First-principles data

DFT-HSE06 predicts that a magnesium–copper defect pair (Mg_Hf–Cuᵢ) in monoclinic hafnium(IV) oxide (charge +2, spin 1/2, about C1 symmetry, nucleus: O with 2 Hf at 2.12 to 2.17 Å and 1 Mg at 2.15 Å, with the most spin) has a principal ¹⁷O hyperfine value (smallest in size) of 76.6 MHz, a principal ¹⁷O hyperfine value (middle in size) of 77.1 MHz, a principal ¹⁷O hyperfine value (largest in size) of -288 MHz and a core-polarization part of the isotropic ¹⁷O hyperfine coupling of 103 MHz.
DFT-HSE06 predicts that W on Hf's site next to a vacancy of Hf in HfZrO4 in Pc (polar orthorhombic phase, Hf and Zr in alternate (001) planes, charge -3, spin 1/2, about C1 symmetry, nucleus: O with 1 W at 2.02 Å, 2 Zr at 2.15 to 2.26 Å and 1 Hf at 2.37 Å, 2.02 Å from the atom with the most spin) has a principal ¹⁷O hyperfine value (smallest in size) of 4.59 MHz, a principal ¹⁷O hyperfine value (middle in size) of -6.56 MHz, a principal ¹⁷O hyperfine value (largest in size) of 6.98 MHz and a core-polarization part of the isotropic ¹⁷O hyperfine coupling of 0.98 MHz.
DFT-HSE06 gives Nb on Zr's site next to Y on Zr's site in monoclinic ZrO2 in P21/c (charge -1, spin 1/2, about C1 symmetry, nucleus: O with 1 Nb at 2.01 Å, 1 Zr at 2.02 Å and 1 Y at 2.19 Å, 2.01 Å from the atom with the most spin) a principal ¹⁷O hyperfine value (smallest in size) of -1.56 MHz, a principal ¹⁷O hyperfine value (middle in size) of 4.02 MHz, a principal ¹⁷O hyperfine value (largest in size) of 5.01 MHz and a core-polarization part of the isotropic ¹⁷O hyperfine coupling of -0.58 MHz.
DFT-HSE06 predicts that a germanium–lanthanum defect pair (GeAl–LaAl) in sapphire (aluminum(III) oxide) (charge +2, spin 1/2, about C1 symmetry, nucleus: O with 4 Al at 1.84 to 1.98 Å, 2.74 Å from the atom with the most spin) has a principal ¹⁷O hyperfine value (smallest in size) of 0.67 MHz, a principal ¹⁷O hyperfine value (middle in size) of 0.70 MHz, a principal ¹⁷O hyperfine value (largest in size) of -13.8 MHz and a core-polarization part of the isotropic ¹⁷O hyperfine coupling of 3.82 MHz.
DFT-HSE06 gives a chlorine–lithium defect pair (ClO–LiGa) in monoclinic gallium sesquioxide (charge +1, spin 1, on the Ga site with 4 O at a mean 1.84 Å and the O site with 3 Ga at a mean 1.91 Å, about Cs symmetry, nucleus: O with 1 Li at 1.84 Å and 2 Ga at 1.89 to 1.99 Å, with the most spin, mean of 2 alike) a principal ¹⁷O hyperfine value (smallest in size) of 29.1 MHz, a principal ¹⁷O hyperfine value (middle in size) of 30.3 MHz, a principal ¹⁷O hyperfine value (largest in size) of -152 MHz and a core-polarization part of the isotropic ¹⁷O hyperfine coupling of 51.6 MHz.